Calculations on the (100) surface of Na2PdAs2 [Cmcm] (12.0 Å film) with PBE yield an average nearest-neighbor distance ⟨dNN⟩ of 2.684 Å, a film thickness (nucleus to nucleus) of 10.81 Å and a minimum distance between any two atoms of 2.457 Å.